DFT results

beta-Ga₂O₃, point defect N_O, charge 0, spin 1/2, on the O site with 3 Ga at a mean 1.87 Å, about Cs symmetry, nucleus: O with 3 Ga at 1.85 to 1.96 Å, 2.68 Å from the atom with the most spin by HSE06 => PAW-sphere p spin population of the atom 0.043 electrons
amorphous Ga-Zn oxide (Ga:Zn = 1:1), O atom (bonded to 2 Ga and 1 Zn at 1.87 to 1.99 Å), defect-free, quenched sample 1 by r²SCAN with semicore states (remark: such values missed their lab check; a learned potential made the glass) => ¹⁷O C_Q -4.96 MHz
amorphous oxide with a metal composition of In:Ga:Zn = 5:1:6, O atom (neighbours Zn at 1.94 Å (which has 4 O), In at 2.05 Å (3 O), In at 2.11 Å (5 O); 3.86 Å from the defect) at an O vacancy (charge +1; the missing O was bonded to 1 In and 3 Zn; nearest metals In at 2.0 Å, Zn at 2.4 Å, Zn at 2.5 Å, Zn at 2.7 Å and Zn at 3.7 Å) by r²SCAN (remark: not checked against measurements; a learned potential made the glass; this form is never the stable one in HSE06) => ¹⁷O isotropic hfcc -27.4 MHz, ¹⁷O hyperfine principal value (smallest in magnitude) -17.6 MHz, intermediate-magnitude principal value of the ¹⁷O hyperfine tensor -18.2 MHz, largest-magnitude principal value of the ¹⁷O hyperfine tensor -46.3 MHz
the gas-phase ion-pair formation e⁻ + ZnH(NEt2) → Zn(NEt2)⁺ + H⁻ + e⁻ by r²SCAN-D4//ωB97X-D3(BJ) (remark: not checked against measurements) => thermochemical threshold at 0 K 9.74 eV
pair of neutral Al and Mn atoms in vacuum, lowest state found, referenced to the free atoms by scalar-relativistic MP2 (remark: not checked against measurements) => interaction energy at a separation of 1.2 Å 24.42 eV, interaction energy at a separation of 1.3 Å 15.96 eV, interaction energy at a separation of 1.4 Å 10.53 eV, interaction energy at a separation of 1.5 Å 8.634 eV, interaction energy at a separation of 1.6 Å 6.268 eV, interaction energy at a separation of 1.8 Å 3.322 eV
CuAl₂ in I4/mcm, No. 140, off-center C on Al's site by RPBE (remark: not checked against measurements) => ΔEf relative to the most stable C site (Cu-rich limit set by E_f = 0 for a native defect) 1.01 eV, ΔEf relative to the most stable C site (Al-rich limit set by E_f = 0 for a native defect) 1.38 eV, defect formation energy relative to the lowest-energy C site, with chemical potentials halfway between their extremes 1.20 eV
clean Ir(111), Zr atom (in C9H17N2Zr; bonded to 2 N and 5 C, and to 3 Ir of the surface) of reacted ZrCp(NMe2)3 (split into C9H17N2Zr (on Ir) and C2H6N (on Ir)), surface coverage 0.98 nm⁻² by RPBE ΔSCF on r²SCAN+rVV10 geometries (remark: its lab check passed, but had no case like this; its calibration, in a metal, may not carry over; other products may be lower; less sure for a transition metal in a compound) => Fermi-referenced Zr 3d5/2 XPS binding energy calibrated to a single measured peak 179.96 eV
ZrN in Fm-3m, No. 225, vacancy-mediated Co diffusion, on the N sublattice, in a pair with one N vacancy by r²SCAN (remark: not checked against measurements; activation energies built on it missed their lab check) => Em (3D) 2.99 eV, highest saddle-point energy for solute jumps, relative to the most stable solute–vacancy pair 2.50 eV
clean Ru(0001), Zn atom (bonded to 3 Ru of the surface) of the adsorbed product of the step ZnEt* → Zn* + Et* (earlier: ZnEt2 dissociates at its bond to Et), surface coverage 0.99 nm⁻² by RPBE ΔSCF on r²SCAN+rVV10 geometries (remark: its lab check passed, but had no case like this; its calibration, in a metal, may not carry over; the product may have lower forms) => Fermi-referenced Zn 2p3/2 XPS binding energy calibrated to a single measured peak 1021.23 eV
amorphous Ga-Zn mixed oxide with a molar Ga-to-Zn ratio of 5:1, O atom (bonded to 2 Ga and 1 Zn; 3.73 Å from the defect) at an O vacancy holding one H (charge +1; as H on metal; the missing O was bonded to 2 Ga and 2 Zn; nearest metals Ga at 1.9 Å, Zn at 2.0 Å, Zn at 2.3 Å, Ga at 2.4 Å and Ga at 3.2 Å) by LAK on r²SCAN geometries (remark: such values missed their lab check; a learned potential made the glass) => ¹⁷O C_Q 5.44 MHz
β-Si3N4 in P63/m, interstitial H next to interstitial H, in its lowest form at each charge by r²SCAN (remark: the pair may not be bound; not checked against measurements) => ε(2-/0) − Ev 4.45 eV, d(ET − EV)/dp, 0/-2 level 22 meV/GPa, pressure coefficient of the (0/-2) transition level relative to the conduction band, as depth below the CBM -8 meV/GPa
α-quartz SiO2 in P3221, Sn on Si's site next to a vacancy of O, charge 0, atom: Sn with 3 O at 1.95 to 1.97 Å and 1 Si at 2.59 Å, part of the defect by r²SCAN => ground-state Bader charge of Sn 1.75 e
Si(OEt)4 adsorbed on amorphous Al2O3 with 7.2 OH per nm², associative (non-dissociative) adsorption at 0.45 nm⁻² by r²SCAN+rVV10 (remark: one small patch, and a learned potential made the glass; the surface is metastable, as it has a lower form) => energy cost of deforming the surface to its adsorbed geometry 0.63 eV, adsorbate distortion energy 0.49 eV, adsorbate-slab interaction energy, excluding deformation energies -2.71 eV, nonlocal dispersion contribution to the adsorption energy -0.75 eV
an antiparallel bilayer of ZrSe2 sliding from AbC AcB to AbC BaC stacking, under a vertical pressure of 1 GPa, sites lettered from the bottom, anions in capitals by r²SCAN+rVV10 (remark: not checked against measurements) => monolayer C11^2D 72.7 N/m, monolayer C12^2D 13.8 N/m
clean Cu(111), surface Cu atom (bonded to 9 Cu, and to Cl of the adsorbate; level with the adsorbate-free surface's top heavy atom; one of 6 alike) beside reacted SOCl2 (split into OS (on Cu) and 2 × Cl (on Cu)), surface coverage 1.14 nm⁻² by PBEsol ΔSCF on r²SCAN+rVV10 geometries (remark: other products may be lower) => Fermi-referenced Cu 2p3/2 XPS binding energy calibrated to a single measured peak 932.63 eV, ΔBE(Cu 2p3/2) vs. the substrate peak -0.18 eV
ZrO₂ (polar orthorhombic Pca2₁) doped with La on 6.25% of the cation sublattice and charge-balanced by vacancies on 1.56% of O sites, (111)-oriented film, ε = -2% (biaxial), one Zr₃₀La₂O₆₃ special quasirandom structure, monodomain, x1 along the long cell axis, x3 along P referenced to fluorite by r²SCAN (remark: not checked against measurements) => stiffness coefficient C11 359 GPa, stiffness coefficient C22 368 GPa, stiffness coefficient C33 376 GPa, stiffness coefficient C23 131 GPa, stiffness coefficient C13 121 GPa, stiffness coefficient C12 148 GPa